| Compound | Symmetry | Functional | Result |
|---|---|---|---|
| La₃MnCo₈ | R3m, #160 | DFT (r2SCAN) | mean Bader basin volume (La) 19.4 Å³; mean Bader basin volume (Mn) 14.3 Å³; mean Bader basin volume (Co) 14.7 Å³ |
| Rb₄TlBr₆ | P4/mnc, #128 | r2SCAN+rVV10 | mean Bader basin volume (Rb) 27.8 Å³; mean Bader basin volume (Tl) 25.6 Å³; mean Bader basin volume (Br) 40.3 Å³ |
| V₅W₂Cr | I4/mmm, #139 | DFT (r2SCAN) | mean Bader basin volume (V) 11.3 Å³; mean Bader basin volume (W) 19.8 Å³; mean Bader basin volume (Cr) 13.8 Å³ |
| Cd₃MnS₄ | P4̄3m, #215 | r2SCAN+rVV10 | mean Bader basin volume (Cd) 20.3 Å³; mean Bader basin volume (Mn) 14.3 Å³; mean Bader basin volume (S) 29.4 Å³ |
| Dy2Mn12P7 | P-6 | DFT (r2SCAN) | mean Bader basin volume (Dy) 15.1 Å³; mean Bader basin volume (Mn) 11.4 Å³; mean Bader basin volume (P) 18.3 Å³ |
| Y₅Mg₄Ru | P4/mmm, #123 | DFT (r2SCAN) | mean Bader basin volume (Y) 21.6 Å³; mean Bader basin volume (Mg) 29.3 Å³; mean Bader basin volume (Ru) 34.1 Å³ |
| Dy4Bi2S9 | Pnma | DFT (r2SCAN) | mean Bader basin volume (Dy) 15.7 Å³; mean Bader basin volume (Bi) 21.2 Å³; mean Bader basin volume (S) 25.6 Å³ |
| Ca₂Rh₅SiB₂ | P4/mbm, #127 | DFT (r2SCAN) | mean Bader basin volume (Ca) 10.9 Å³; mean Bader basin volume (Rh) 16.8 Å³; mean Bader basin volume (Si) 12.8 Å³; mean Bader basin volume (B) 7.8 Å³ |
| Sc₃GaN | Cmcm, #63 | DFT (r2SCAN) | mean Bader basin volume (Sc) 12.6 Å³; mean Bader basin volume (Ga) 31.8 Å³; mean Bader basin volume (N) 15.1 Å³ |
| CuCo(PO₄)₂ | P2₁/m, #11 | r2SCAN+U | mean Bader basin volume (Cu) 10.2 Å³; mean Bader basin volume (Co) 8.2 Å³; mean Bader basin volume (P) 2.8 Å³; mean Bader basin volume (O) 14.7 Å³ |
| La₂Rh₄IrB₄ | Fmmm, #69 | DFT (r2SCAN) | mean Bader basin volume (La) 19.5 Å³; mean Bader basin volume (Rh) 16.0 Å³; mean Bader basin volume (Ir) 19.6 Å³; mean Bader basin volume (B) 8.6 Å³ |
| Ti₂Au₂In | P4/mbm, #127 | DFT (r2SCAN) | mean Bader basin volume (Ti) 11.0 Å³; mean Bader basin volume (Au) 23.8 Å³; mean Bader basin volume (In) 22.1 Å³ |
| Yb3GeO | Pnma | DFT (r2SCAN) | mean Bader basin volume (Yb) 17.3 Å³; mean Bader basin volume (Ge) 37.0 Å³; mean Bader basin volume (O) 12.7 Å³ |
| Au₃Sn₂Bi₂ | C2/m, #12 | r2SCAN+rVV10 | mean Bader basin volume (Au) 24.6 Å³; mean Bader basin volume (Sn) 23.1 Å³; mean Bader basin volume (Bi) 29.2 Å³ |
| BaSr₅Pt₃ | P2/m, #10 | DFT (r2SCAN) | mean Bader basin volume (Ba) 36.2 Å³; mean Bader basin volume (Sr) 29.0 Å³; mean Bader basin volume (Pt) 55.5 Å³ |
| Y6C3SeS2 | C2/m | DFT (r2SCAN) | mean Bader basin volume (Y) 14.4 Å³; mean Bader basin volume (C) 21.2 Å³; mean Bader basin volume (Se) 29.1 Å³; mean Bader basin volume (S) 27.1 Å³ |